Computed values

crystal; space group; case; experiment; functional; result
cubic CrTeS; F-43m; for T = 600 K; -; DFT (r2SCAN); "median mean free path of heat carriers 8.1 nm; median vg of heat-carrying phonons 1.4 km/s; median τ of heat-carrying phonons 5.3 ps"
monoclinic antimonic oxide (Sb2O5); C2/c; conduction electrons; -; HSE06 + SOC; "peak τ-scaled power factor σS²/τ at 300 K 2.1 ×10¹⁰ W/(m K² s); peak τ-scaled power factor σS²/τ at 600 K 5.9 ×10¹⁰ W/(m K² s); peak τ-scaled power factor σS²/τ at 900 K 11 ×10¹⁰ W/(m K² s)"
orthorhombic PbFeO4B; Pnma; -; -; r²SCAN+U; "one-dimensional rms displacement of Pb atoms at 298 K 0.094 Å; one-dimensional rms displacement of Fe atoms at 298 K 0.081 Å; one-dimensional rms displacement of B atoms at 298 K 0.084 Å; one-dimensional rms displacement of O atoms at 298 K 0.095 Å"
monoclinic silver dithionate (AgSO3); P21/c; -; -; DFT (r2SCAN); "electronic contribution to the dielectric constant 2.92; ionic dielectric constant ε_ion 3.55; refractive index 1.71; birefringence Δn 0.036; sub-bandgap reflectance 0.069; αe 7.09 Å³ per formula unit"
orthorhombic BaCuSn2 intermetallic; Cmcm; -; -; PBEsol + SOC; "λ 0.48; relative contribution of the three lowest phonon branches to λ 41 %; superconducting Tc 0.48 K; superconducting critical temperature Tc (anisotropic calculation) 0.60 K; superconducting transition temperature from the McMillan formula 0.56 K; Allen-Dynes superconducting critical temperature 0.57 K"
rhombohedral silver orthothioarsenite (Ag3AsS3); R3c; -; electronic permittivity 7.45 (proustite, in the basal plane, 295 K), refractive index 2.7, size of the birefringence 0.295 (proustite, at 589 nm); hybrid DFT (HSE06); "electronic contribution to the dielectric constant 6.80; refractive index 2.61; birefringence Δn 0.244; sub-bandgap reflectance 0.198; αe 23.9 Å³ per formula unit"
cubic caesium potassium antimonide; -; holes in the valence band; -; HSE06 + SOC; "thermopower at 300 K for a doping level of 1e+18 cm⁻³ 631 μV K⁻¹; thermopower at 300 K for a doping level of 1e+19 cm⁻³ 434 μV K⁻¹; thermopower at 300 K for a doping level of 1e+20 cm⁻³ 244 μV K⁻¹; thermopower at 300 K for a doping level of 1e+21 cm⁻³ 86 μV K⁻¹"
orthorhombic ScY2SbO7; Imma; -; -; DFT (r2SCAN); "rms displacement of Sb along the a axis at 298 K 0.051 Å; b-axis RMS displacement of Sb at 298 K 0.048 Å; square root of the c-axis mean-square displacement (MSD) of Sb at 298 K 0.050 Å; rms displacement of O along the a axis at 298 K 0.080 Å; b-axis RMS displacement of O at 298 K 0.075 Å; square root of the c-axis mean-square displacement (MSD) of O at 298 K 0.077 Å"